Simulation summary

| Crystal | Space group | Case | Method | Result |
|---|---|---|---|---|
| CHf3N2Nb(100) surface | Imm2, no. 44 | slab thickness = 11.1 Å | DFT-PBEsol | near-Fermi-level density of states (DOS, window half-width ≈ 0.2 eV) 0.492 states/eV per atom |
| AlPd2(100) surface | Pnma, no. 62 | slab thickness = 5.4 Å | DFT-r2SCAN | near-Fermi-level density of states (DOS, window half-width ≈ 0.2 eV) 0.466 states/eV per atom |
| Cu2Al | - | (10-10) film, about 11 Å thick ({211} on the underlying cubic axes), with Ag for the outermost Al | DFT-r2SCAN | near-Fermi-level density of states (DOS, window half-width ≈ 0.2 eV) 0.270 states/eV per atom |
| Ga3GePd2Y3(10-10) surface | P-62m, no. 189 | slab thickness = 6.4 Å | DFT-PBEsol | near-Fermi-level density of states (DOS, window half-width ≈ 0.2 eV) 0.653 states/eV per atom |
| Au3Cu4Rh(100) surface | C2/m, no. 12 | slab thickness = 4.0 Å | r2SCAN+SOC | near-Fermi-level density of states (DOS, window half-width ≈ 0.2 eV) 0.541 states/eV per atom |
| Heusler Co2GaMn(110) surface | - | slab thickness = 6.0 Å | DFT-PBEsol | near-Fermi-level density of states (DOS, window half-width ≈ 0.2 eV) 0.975 states/eV per atom; spin polarization near the Fermi level 3.05 %; largest single-site spin moment (m_max) 3.082 μB |
| alpha-ZrSi | Pnma | (110) surface, 9.9 Å film | r2SCAN+SOC | near-Fermi-level density of states (DOS, window half-width ≈ 0.2 eV) 0.398 states/eV per atom |
| Cu2La | - | (110)-oriented slab, thickness of about 13 Å, with substitution of the outermost Cu by Ge | DFT-r2SCAN | near-Fermi-level density of states (DOS, window half-width ≈ 0.2 eV) 0.677 states/eV per atom |